Calculated properties

- calcium fluoride (CaF2) in P42/mnm, tetragonal: r²SCAN mean Bader basin volume (Ca) 11.9 Å³, mean Bader basin volume (F) 17.8 Å³
- CaRh2Al9 in P6/mmm, hexagonal: r²SCAN volume 18 Å³/atom
- C14 Laves phase Na2Ba: r²SCAN reflectance (450 nm) 63 %, reflectance (550 nm) 76 %, reflectance (633 nm) 76 %, reflectance (650 nm) 76 %
- Ca5Cr3O13 in P1, triclinic: r2SCAN+U elastic constant (C45) 0.1 GPa, elastic constant (C46) 0.4 GPa, elastic constant (C56) -4.0 GPa
- Zn11Sn in I41/amd, tetragonal: r²SCAN states at Fermi level with spin-orbit coupling 0.21 per eV per atom
- LaIrAl4Si2 in P4/mmm, tetragonal: r²SCAN reflectance (450 nm) 49 %, reflectance (550 nm) 53 %, reflectance (633 nm) 54 %, reflectance (650 nm) 54 %
- CsAc2F7 in Cmmm, orthorhombic: r²SCAN energy above hull 110 meV/atom, cohesive energy 5.52 eV/atom, density 5.13 g/cm³, formation energy with spin-orbit coupling -4.132 eV/atom
- CsCdTiCl6 in C2, monoclinic: r2SCAN+U+rVV10 volume 32 Å³/atom
- MnAlF5 in C2/c: r2SCAN+U electron density of states mass 0.59 m_e, effective density of conduction states at 300 K 1.1e+19 per cm³, distance to the next conduction band of its spin 0.81 eV, hole mass 18 m_e, hole density of states mass 13 m_e, effective density of valence states at 300 K 1.2e+21 per cm³
- Ag2CuPSe4 in I-4, tetragonal: r²SCAN band centre from the valence band top (filled shells, Se 4p) -3.33 eV
- CuZnTi(PO4)3 in R3c, rhombohedral: r²SCAN mean Bader charge (Cu) 1.63 e, mean Bader charge (Zn) 1.48 e, mean Bader charge (Ti) 2.44 e, mean Bader charge (P) 3.90 e, mean Bader charge (O) -1.44 e
- Ca2Au6Si3 in P-62m, hexagonal: r²SCAN nearest neighbours (Au–Si) 2.41 Å, nearest neighbours (Ca–Au) 3.06 Å
- C5H10BrN3O in P-1, triclinic: r2SCAN+rVV10 mean Bader charge (C) 0.43 e, mean Bader charge (H) 0.38 e, mean Bader charge (O) -1.22 e, mean Bader charge (N) -1.32 e, mean Bader charge (Br) -0.73 e
- La3CoBi in Pm, monoclinic: r2SCAN+rVV10 states at Fermi level with spin-orbit coupling 0.60 per eV per atom
- Ba2RuAgN in P4/mmm, tetragonal: r2SCAN+rVV10 states at the Fermi level 0.41 per eV per atom
- BaAg2SiO4 in I-42m, tetragonal: r²SCAN energy above hull 65 meV/atom, cohesive energy 4.99 eV/atom, density 6.29 g/cm³
- Ba2MnGaTe5 in Cmc21, orthorhombic: r2SCAN+rVV10 net magnetic moment 0.4 μB/atom
- LaCo6Sn4 in P-6m2: r²SCAN field gradient Vzz (La) -3.97 ×10²¹ V/m², field gradient's asymmetry (La) 0.00, quadrupole coupling size (La) 19.8 MHz, highest NQR line (La) 4.24 MHz
- NiVTe4 in C2/m: r2SCAN+rVV10 volume 25 Å³/atom
- TlCaPuBr6 in P-31c: r2SCAN+rVV10 electron mass (in the ab plane) 47 m_e
- Ti3V2Si3 in P63/mcm, hexagonal: r²SCAN bulk modulus 161 GPa
- LaSc2Al in P4/mmm, tetragonal: r²SCAN resistivity times mean free path along worst axis 23.2 ×10⁻¹⁶ Ω m²
- Na3Ca2TaO6 in Fddd, orthorhombic: r2SCAN shifted to the HSE06 gap refractive index at long wavelengths 1.81, electronic permittivity 3.28, refractive index at 589 nm 1.84, birefringence at long wavelengths 0.022, birefringence at 589 nm 0.023, Abbe number 39
- ZrO(SeO4) in C2/c, monoclinic: r2SCAN + SOC valence spin splitting 0.00 meV, valence spin splitting coefficient α 0.00 eV Å, conduction spin splitting 0.00 meV, conduction spin splitting coefficient α 0.00 eV Å